Calculations on Fe2Co (I4/mmm, #139) with r2SCAN+rVV10 yield a calculated band gap of 0.00 eV.
Calculations on BiAsS3 (Pnma, #62) with r2SCAN+rVV10 (remark: doubtful: it relaxed to a cell whose proportions differ from the given one's by over 8%) yield a calculated band gap of 1.03 eV.
Calculations on the (001) surface of Ca3Mg4 (I4/mmm) (14.7 Å film) with r2SCAN yield a calculated band gap of 0.00 eV.
With HSE06, we obtain for a (010)-oriented Ba3CaMg surface (Cmcm, #63) (12.1 Å slab) a calculated band gap of 0.00 eV.
With HSE06, we obtain for LaInO3 (P2_1/m, #11) a calculated band gap of 3.87 eV.
Calculations on TaRu3Si2 (P4/mmm, #123) with r2SCAN+D3(BJ) yield a calculated band gap of 0.00 eV.
Calculations on a (100)-oriented PtSnSe surface (Pca2_1, #29) (6.3 Å slab) with PBEsol (remark: doubtful: the gap is so narrow that the bands may be crossed or inverted) yield a calculated band gap of 0.13 eV.
Calculations on SrCa7N4H4 (R3m, #160) with DSH yield a calculated band gap of 2.95 eV.
With HSE06, we obtain for a (110) film of Ta3Nb4Rh (about 9 Å thick, with Mo for the outermost Nb) a calculated band gap of 0.00 eV.
Calculations on CdSn5TeS5 (Cm, #8) with GW (G₀W₀@r2SCAN) yield a calculated band gap of 1.03 eV.
With r2SCAN+SOC, we obtain for a (110)-oriented Zr3NbN3 surface (Cmcm, #63) (12.6 Å slab) a calculated band gap of 0.00 eV.
With HSE06, we obtain for Co3Cu3Ni2 (P2/m) a calculated band gap of 0.00 eV.
Calculations on Ti2NbZn3 (P4/mmm, #123) with HISS+SOC yield a calculated band gap of 0.00 eV.
Calculations on the (110) surface of La5AgIn4 (P4/mmm) (7.8 Å film) with r2SCAN yield a calculated band gap of 0.00 eV.
Calculations on a slab model of the (001) surface of LiInF3 (thickness ≈ 13 Å, indices referred to the ordered cell, Tl substituted for the outermost In) with HISS+SOC yield a calculated band gap of 0.00 eV.
Calculations on the (010) surface of Mn2Ag2AlS6 (C2/m) (5.1 Å film) with HSE06 yield a calculated band gap of 0.00 eV.
Calculations on a slab model of the (010) surface of La5RuSn2 (thickness ≈ 12 Å, indices referred to the ordered cell, Lu substituted for the outermost La) with HSE06 yield a calculated band gap of 0.00 eV.
With HSE12+SOC, we obtain for NbMo4PtAl2 (Pm, #6) a calculated band gap of 0.00 eV.
With HSE06, we obtain for a (10-10)-oriented La3RhIn3Sn2 surface (P-62m, #189) (6.6 Å slab) a calculated band gap of 0.00 eV.
Calculations on SrTeO4 (P2/c, #13) with rev-vdW-DF2 yield a calculated band gap of 2.12 eV.
Calculations on a (110)-oriented WPt5Cu4 surface (P4/mmm, #123) (7.8 Å slab) with HSE06 yield a calculated band gap of 0.00 eV.
With HSE06, we obtain for Al4As3Sb (Pm, #6) a calculated band gap of 1.60 eV.
Calculations on CoNiB2 (Pmc2_1, #26) with HSE06 yield a calculated band gap of 0.00 eV.
With HSE06, we obtain for MgHg2Hf3Ti3Ag3 (Cmm2, #35) a calculated band gap of 0.00 eV.
With HSE03+SOC, we obtain for the (100) surface of CaMgGe (Pnma) (7.4 Å film) (remark: doubtful: the gap is so narrow that the bands may be crossed or inverted) a calculated band gap of 0.11 eV.
Calculations on the (100) surface of SnGeO4 (Pmmm) (7.6 Å film) with PBEsol yield a calculated band gap of 0.40 eV.
Calculations on the (11-20) surface of Mg2NiSi (P63/mmc) (8.2 Å film) with PBEsol yield a calculated band gap of 0.00 eV.
With BEEF-vdW, we obtain for Ti6RhCu (I4/mmm, #139) a calculated band gap of 0.00 eV.
Calculations on an atomically thin sheet of ScOCl (Pmmn, #59) (1 monolayer) with HISS yield a calculated band gap of 6.90 eV.
Calculations on a (101)-oriented Ti5Ru4Al surface (P4/mmm, #123) (12.0 Å slab) with HSE06 yield a calculated band gap of 0.00 eV.
Calculations on a (010)-oriented AgCuAu2Sn2 surface (Cmme, #67) (6.6 Å slab) with PBEsol yield a calculated band gap of 0.00 eV.
Calculations on Mg4HfZrPb2 (P4/mmm, #123) with HISS yield a calculated band gap of 0.00 eV.